First-principles data

Task: estimate the spin-polarised G₀W₀@HSE06 (with PBEsol+U's spin-orbit coupling added) result for perovskite KCoF3 (space group Pm-3m) (start: HSE06).
Answer: HSE06+G0W0 band gap with spin-orbit coupling 7.61 eV, conduction band edge spin splitting (HSE06+G0W0 with SOC) 0.00 eV and separation between the CBM and the lowest empty d state in spin-orbit-corrected one-shot GW starting from HSE06 0.42 eV

Q: What does r²SCAN0 give for BaClF (space group Pnma, No. 62)?
A: The E_f is -3.69 eV atom⁻¹.

Task: estimate the r²SCAN+rVV10 result for plumboselite (Pb3O2(SeO3)) (space group Cmc2_1, No. 36).
Answer: computed direct gap Eg^dir 3.00 eV

Q: What does DFT (r2SCAN) give for LaFe2PN (space group Cmcm, No. 63)?
A: The total magnetic moment per atom is 0.00 Bohr magnetons per atom.

Task: estimate the DFT (r2SCAN) result for Gd2O2Te (space group P-3m1, No. 164).
Answer: total magnetic moment per atom 0.00 Bohr magnetons per atom

Task: estimate the DFT (r2SCAN) result for the Ba-Pt-Tl compound Ba5Pt2Tl (space group I4/mcm, No. 140).
Answer: E_f -0.66 eV atom⁻¹

Q: What does r²SCAN+U give for rubidium cerium fluoride (Rb2CeF6) (space group Fm-3m, No. 225)?
A: The E_f is -3.50 eV atom⁻¹.

Task: estimate the DFT (r2SCAN) result for the Al-Sn compound Al3Sn7 (space group C2/m, No. 12).
Answer: V/N 30.5 Å³/atom

Task: estimate the r²SCAN+U+rVV10 result for chromium titanium fluoride (CrTiF5) (space group C2/c, No. 15).
Answer: maximum on-site magnetic moment 3.07 μB, saturation magnetization 0.00 T and energy change from FM to the most stable non-FM ordering -2 meV per magnetic atom
As measured, CrTiF5 (C2/c) has a saturation moment per atom of 0.254 μB (spontaneous, extrapolated to 0 K).

Q: What does r²SCAN+U give for lithium chromium fluoride (Li3CrF6) (space group P-31c, No. 163)?
A: The E_f is -3.13 eV atom⁻¹.

Task: estimate the r²SCAN+U result for K2CrReO6 (space group P63mc).
Answer: E_f -2.09 eV atom⁻¹

Q: What does DFT (LDA) give for ytterbium magnesium oxide (YbMgO2) (space group R-3m, No. 166)?
A: The crystallographic density Dx is 8.61 g/cc and the density of states at the Fermi level is 0.23 per eV per atom.

Q: What does hybrid DFT (HSE06) give for samarium manganese iron oxide (Sm4MnFe3O12) (space group P2_1/c, No. 14) (remark: 4f moments left out)?
A: The total magnetic moment per atom is 0.00 Bohr magnetons per atom.

Task: estimate the r²SCAN+rVV10 result for the Pa-Bi compound Pa5Bi3 (space group P6_3/mcm, No. 193).
Answer: total magnetic moment per atom 0.86 Bohr magnetons per atom

Task: estimate the hybrid DFT (HSE06) result for cesium strontium iodide (CsSrI3) (space group Cmcm, No. 63).
Answer: computed energy band gap 4.73 eV

Q: What does DFT (r2SCAN) give for iron nickel phosphide (FeNiP) (space group P-62m, No. 189)?
A: The V/N is 11.2 Å³/atom.

Q: What does DFT (PBE) give for Ba3SiO4I2 (space group P-1, No. 2)?
A: The V/N is 27.4 Å³/atom.

Q: What does DFT (r2SCAN) give for CsBSe3 (space group P2_1/c, No. 14)?
A: The total magnetic moment per atom is 0.00 Bohr magnetons per atom.

Task: estimate the an independent-particle absorption spectrum (r²SCAN+U, shifted to HSE06's gap) result for LiCoVSiO6 (space group C2, No. 5) (gap: HSE06, wavelength: 589, thickness: 500).
Answer: computed absorption onset offset E_onset − Eg 0.06 eV, n at 589 nm 2.05 and birefringence at 589 nm 0.086

Task: estimate the hybrid DFT (HSE06) result for Sr2(CO3)(SO3) (space group Pm).
Answer: computed energy band gap 6.28 eV

Q: What does DFT (PBE) give for the Y-Au-In compound Y2AuIn (space group P4/mmm, No. 123)?
A: The bulk modulus K is 69 GPa.

Task: estimate the DFT (r2SCAN) result for WON (space group P2_1/m, No. 11).
Answer: total magnetic moment per atom 0.00 Bohr magnetons per atom

Task: estimate the r²SCAN+rVV10 result for Ag5Ta2Nb3S10 (space group R3m).
Answer: total magnetic moment per atom 0.00 Bohr magnetons per atom

Q: What does r²SCAN+rVV10 give for RbMnO2 (space group P21/m)?
A: The E_f is -1.96 eV atom⁻¹.